Computed values

An O atom (bonded to 1 Ga and 3 Zn; 3.02 Å from the defect) at an O vacancy holding one H (charge +1; as H on metal; the missing O was bonded to 1 In and 2 Zn; nearest metals Zn at 1.8 Å, In at 2.0 Å, Zn at 2.8 Å, Zn at 2.9 Å and Zn at 3.0 Å) in amorphous mixed oxide of indium, gallium and zinc in the atomic proportions 1:1:2 was studied in HSE06 on r²SCAN geometries (remark: such values missed their lab check; a learned potential made the glass), where its quadrupole coupling C_Q of ¹⁷O equals 3.60 MHz.

An O atom (bonded to 2 In, 1 Ga and 1 Zn at 1.85 to 2.27 Å) in amorphous InGaZnO4 (cooled at 270 K/ps) (defect-free, quenched sample 3) was studied in r²SCAN with semicore states (remark: such values missed their lab check; a learned potential made the glass), where its quadrupole coupling C_Q of ¹⁷O equals -2.15 MHz.

Within LAK on r²SCAN geometries, an O atom (bonded to 1 Ga and 3 Zn; 3.35 Å from the defect) at an O vacancy holding one H (charge -1; as H on metal; the missing O was bonded to 2 In and 2 Zn; nearest metals Zn at 2.0 Å, Zn at 2.1 Å, In at 2.1 Å, In at 2.3 Å and In at 3.7 Å) in amorphous mixed oxide of indium, gallium and zinc in the atomic proportions 5:1:6 (remark: such values missed their lab check; a learned potential made the glass; metals trap two of the electrons, and in HSE06 such forms are almost never as stable as charge +1; includes a lasting rearrangement of the glass) is found to have a quadrupole coupling C_Q of ¹⁷O of -2.20 MHz.

An O atom (bonded to 1 In, 1 Ga and 1 Zn; 2.80 Å from the defect) at an O vacancy holding one H (charge +1; as H on metal; the missing O was bonded to 2 In, 1 Ga and 1 Zn; nearest metals Ga at 1.8 Å, In at 2.1 Å, Zn at 2.5 Å, In at 2.5 Å and In at 3.6 Å) in amorphous mixed oxide of indium, gallium and zinc in the atomic proportions 2:3:1 was studied in r²SCAN (remark: such values missed their lab check; a learned potential made the glass), where its quadrupole coupling C_Q of ¹⁷O equals 5.02 MHz and its field-gradient asymmetry η equals 0.69.

Within r²SCAN, an O atom (bonded to 3 In; to 4 In without the defect; 2.15 Å from the defect) at interstitial H (charge -1; as a hydroxyl; nearest metals In at 2.7 Å, In at 2.9 Å, In at 2.9 Å, In at 3.0 Å and In at 3.2 Å) in In2O3 in the amorphous state (remark: such values missed their lab check; a learned potential made the glass; the structure isn't a minimum in HSE06; it may ionize in a larger cell; metals trap two of the electrons, and in HSE06 such forms are almost never as stable as charge +1; includes a lasting rearrangement of the glass) is found to have a quadrupole coupling C_Q of ¹⁷O of 3.95 MHz and a field-gradient asymmetry η of 0.42.

An O atom (bonded to 1 In, 2 Ga and 1 Zn; to 1 In and 2 Ga without the defect; 2.27 Å from the defect) at an O vacancy (charge +2; the missing O was bonded to 1 In, 1 Ga and 1 Zn; nearest metals Zn at 2.4 Å, In at 2.5 Å, Ga at 2.8 Å, Zn at 3.1 Å and Zn at 3.3 Å) in amorphous mixed oxide of indium, gallium and zinc in the atomic proportions 1:3:2 was studied in HSE06 on r²SCAN geometries (remark: such values missed their lab check; a learned potential made the glass), where its quadrupole coupling C_Q of ¹⁷O equals -2.80 MHz.

An O atom (bonded to 2 In and 2 Zn; 3.25 Å from the defect) at an O vacancy holding one H (charge +1; as H on metal; the missing O was bonded to 2 In and 2 Zn; nearest metals Zn at 2.0 Å, Zn at 2.1 Å, In at 2.1 Å, In at 2.4 Å and Zn at 3.4 Å) in a-InZnO (In:Zn = 1:2) was studied in HSE06 on r²SCAN geometries (remark: such values missed their lab check; a learned potential made the glass), where its quadrupole coupling C_Q of ¹⁷O equals -1.43 MHz.

Within r²SCAN, an O atom (bonded to 1 In and 2 Ga at 1.86 to 2.10 Å) in a-InGaO (In:Ga = 1:1) (melt-quench model no. 3, without defects) (remark: such values missed their lab check; a learned potential made the glass) is found to have a quadrupole coupling C_Q of ¹⁷O of 4.62 MHz and a field-gradient asymmetry η of 0.38.

An O atom (bonded to 3 In; 2.17 Å from the defect) at interstitial H (charge +1; as a hydroxyl; nearest metals Zn at 2.3 Å, In at 2.5 Å, Zn at 2.6 Å, In at 2.6 Å and In at 2.8 Å) in amorphous In-Ga-Zn oxide (In:Ga:Zn = 2:2:1) was studied in HSE06 on r²SCAN geometries (remark: such values missed their lab check; a learned potential made the glass), where its quadrupole coupling C_Q of ¹⁷O equals 5.42 MHz.

Within r²SCAN, an O atom (bonded to 1 In, 2 Ga and 1 Zn at 1.84 to 2.25 Å) in amorphous mixed oxide of indium, gallium and zinc in the atomic proportions 1:2:1 (melt-quench model no. 3, without defects) (remark: such values missed their lab check; a learned potential made the glass) is found to have a quadrupole coupling C_Q of ¹⁷O of 2.51 MHz and a field-gradient asymmetry η of 0.79.

An O atom (bonded to 3 In and 1 Zn; 3.80 Å from the defect) at an O vacancy holding one H (charge +1; as H on metal; the missing O was bonded to 3 In and 1 Zn; nearest metals Zn at 1.6 Å, In at 2.1 Å, In at 2.6 Å, Zn at 3.0 Å and In at 3.0 Å) in amorphous mixed oxide of indium, gallium and zinc in the atomic proportions 5:1:3 was studied in HSE06 on r²SCAN geometries (remark: such values missed their lab check; a learned potential made the glass), where its quadrupole coupling C_Q of ¹⁷O equals 2.75 MHz.

An O atom (bonded to 3 Ga; 2.83 Å from the defect) at an O vacancy holding two H (charge +2; as one H on metal and a hydroxyl; the missing O was bonded to 3 Ga; nearest metals Ga at 2.0 Å, Ga at 2.2 Å, Ga at 2.6 Å, Ga at 3.2 Å and Ga at 3.4 Å) in a-InGaO (In:Ga = 1:5) was studied in r²SCAN (remark: such values missed their lab check; a learned potential made the glass), where its quadrupole coupling C_Q of ¹⁷O equals 5.53 MHz and its field-gradient asymmetry η equals 0.23.

Within LAK on r²SCAN geometries, an O atom (bonded to 3 In; 2.73 Å from the defect) at interstitial H (charge -1; as H on metal; nearest metals In at 1.9 Å, In at 2.1 Å, In at 3.0 Å, Zn at 3.3 Å and Ga at 3.6 Å) in amorphous mixed oxide of indium, gallium and zinc in the atomic proportions 4:2:3 (remark: such values missed their lab check; a learned potential made the glass; usually not the lowest form at this charge) is found to have a quadrupole coupling C_Q of ¹⁷O of 4.71 MHz.

An O atom (bonded to 3 In and 1 Zn; 3.05 Å from the defect) at an O vacancy (charge 0; the missing O was bonded to 3 In; nearest metals In at 1.3 Å, In at 1.9 Å, In at 2.6 Å, In at 3.6 Å and Zn at 3.8 Å) in amorphous mixed oxide of indium, gallium and zinc in the atomic proportions 3:1:2 was studied in HSE06 on r²SCAN geometries (remark: such values missed their lab check; a learned potential made the glass), where its quadrupole coupling C_Q of ¹⁷O equals -1.65 MHz.

An O atom (bonded to 3 Ga; 2.75 Å from the defect) at interstitial H (charge +1; as a hydroxyl; nearest metals Ga at 2.4 Å, Ga at 2.5 Å, Ga at 3.0 Å, Ga at 3.3 Å and Ga at 3.4 Å) in Ga2O3 in the amorphous state was studied in r²SCAN (remark: such values missed their lab check; a learned potential made the glass; the sign means little, as η is near 1), where its quadrupole coupling C_Q of ¹⁷O equals -4.94 MHz and its field-gradient asymmetry η equals 0.99.

An O atom (bonded to 1 In and 3 Zn; 3.01 Å from the defect) at an O vacancy (charge 0; the missing O was bonded to 2 In and 2 Zn; nearest metals In at 1.7 Å, Zn at 2.3 Å, In at 2.5 Å, Zn at 2.6 Å and Zn at 3.1 Å) in a-InZnO (In:Zn = 1:3) was studied in LAK on r²SCAN geometries (remark: such values missed their lab check; a learned potential made the glass; it may ionize in a larger cell; includes a lasting rearrangement of the glass), where its quadrupole coupling C_Q of ¹⁷O equals 2.49 MHz.

An O atom (bonded to 3 In and 1 Zn; 2.73 Å from the defect) at interstitial H (charge -1; as H on metal; nearest metals In at 1.7 Å, Zn at 2.3 Å, Ga at 3.0 Å, In at 3.4 Å and In at 3.4 Å) in amorphous mixed oxide of indium, gallium and zinc in the atomic proportions 2:1:1 was studied in HSE06 on r²SCAN geometries (remark: such values missed their lab check; a learned potential made the glass; usually not the lowest form at this charge), where its quadrupole coupling C_Q of ¹⁷O equals 3.31 MHz.